* SrAg2Al5 (space group Immm): DFT-r2SCAN electric field gradient (EFG) V_zz at strontium nuclei 4.01 ×10²¹ V/m², EFG asymmetry parameter η at the Sr site 0.30, absolute value of the nuclear quadrupole coupling constant of strontium 29.6 MHz, max. NQR freq. (Sr) 4.89 MHz, electric field gradient (EFG) V_zz at silver nuclei 1.41 ×10²¹ V/m², EFG asymmetry parameter η at the Ag site 0.52
* Ca2PtAlO6 (space group P21/c): DFT-r2SCAN real dielectric function ε_1(633 nm) 3.5, ε″(633 nm) 0.65
* Ba4Ir3Ag (space group Pm): DFT-r2SCAN ρ × λ (worst axis) 196 ×10⁻¹⁶ Ω m²
* LaMg2Pd4Zn (space group R-3m): DFT-r2SCAN formation energy -0.66 eV/atom
* Cr4Si2O7Cl2 (space group Pc): r²SCAN+U average Bader charge of Cr 1.47 e, average Bader charge of Si 3.33 e, average Bader charge of O -1.57 e, average Bader charge of Cl -0.76 e
* MgCoP4O12 (space group C2/c): r²SCAN+U absolute value of the nuclear quadrupole coupling constant of cobalt 91.7 MHz, max. NQR freq. (Co) 18.1 MHz
* MoCrAs4 (space group Cm): DFT-r2SCAN d_NN(As–As) 2.43 Å, Cr–As nearest-neighbor distance 2.50 Å, Mo–As nearest-neighbor distance 2.59 Å
* ordered Hf0.5Ti1.5Rh (space group P4mm): DFT-r2SCAN density of states at the Fermi level with spin-orbit coupling 0.46 per eV per atom, cohesive energy E_c including the spin-orbit interaction 5.72 eV/atom
* C8H20Cl3NPd (space group Immm): r²SCAN+rVV10 average Bader charge of N -1.00 e, average Bader charge of H 0.05 e, average Bader charge of Pd 0.66 e, average Bader charge of C 0.11 e, average Bader charge of Cl -0.50 e
* Hf2ZrCu (space group P4/mmm): DFT-r2SCAN absorptive part of the interband relative permittivity at 0.5 eV 83, absorptive part of the interband relative permittivity at 0.75 eV 55, absorptive part of the interband relative permittivity at 1 eV 50, absorptive part of the interband relative permittivity at 1.25 eV 39, absorptive part of the interband relative permittivity at 1.5 eV 31, absorptive part of the interband relative permittivity at 2 eV 22
* ZrNb3Al2C2 (space group P3m1): DFT-r2SCAN stiffness coefficient c11 316 GPa, stiffness coefficient c12 88.3 GPa, stiffness coefficient c13 109 GPa, stiffness coefficient c33 291 GPa, stiffness coefficient c44 133 GPa, stiffness coefficient c14 -0.8 GPa
* Ba8P5Se (space group I-4): r²SCAN+rVV10 stiffness coefficient c11 71.3 GPa, stiffness coefficient c12 19.3 GPa, stiffness coefficient c13 19.6 GPa, stiffness coefficient c33 72.2 GPa, stiffness coefficient c44 14.4 GPa, stiffness coefficient c66 15.1 GPa